First-principles data

SrCa₂Zn₂ in C2/m by DFT-HSE06 -> density of states N(E) averaged over approximately EF ± 0.4 eV 0.696 states/eV per atom
Zn2GeO4 in R-3, Cu substituting for Zn (site 1 of 2), 1 in 12 by DFT-PBEsol -> energy of substitution 2.6 eV
Ba₆PtAu₂Zn in R3, neutral vacant gold site (Va_Au) (next to 6 Ba and 1 Pt), 30-atom cell by vdW-DF2 -> density of states N(E) averaged over approximately EF ± 0.4 eV 0.865 states/eV per atom
Mg2GeSiN4 in Pmn21, (110) surface, 8.4 Å film by HISS -> calculated min. direct gap 3.628 eV
Sn4GeSi9 in Cm, neutral Sn vacancy (site 1 of 4), 42-atom cell by DFT (LDA) -> density of states N(E) averaged over approximately EF ± 0.4 eV 0.170 states/eV per atom
PtPd in P6̄m2, (112̄0) facet, 9.5 Å film by r2SCAN+SOC (remark: doubtful: it includes the strain energy of another functional's geometry) -> surface energy per unit area 1.9 J/m2
Ag₂InNiF₈ in P2/m, neutral vacant silver site (Va_Ag), 24-atom cell by PBEsol+DMFT -> max. long-lived d moment (PM state) 1.872 Bohr magnetons, largest instantaneous d-shell moment m_inst 1.907 Bohr magnetons
ordered In₀.₅Al₀.₅P₀.₅Sb₀.₅ in P2₁/m by DFT (LDA) -> density of states N(E) averaged over approximately EF ± 0.2 eV 0.346 states/eV per atom
Cs₂SiH₆ in P3̄m1, (112̄0) facet, 11.5 Å film by DFT-HSE06 -> calculated min. direct gap 2.812 eV
Li2MgZrSe2S2 in P2/m by GW (G0W0 from HSE06) -> calculated E_gap 1.8 eV
Y3Zn4Al7 in C2/m by DFT-r2SCAN -> density of states N(E) averaged over approximately EF ± 0.4 eV 0.342 states/eV per atom
ThIn₂PbTe₄ in P2/m, thallium incorporated on the indium sublattice (Tl_In) (site 1 of 2), 1 in 8 by DFT-HSE06 -> calculated largest eigenvalue gap in the neighborhood of the Fermi level 0.846 eV, calculated energy of the lowest unoccupied state relative to the highest occupied state 0.846 eV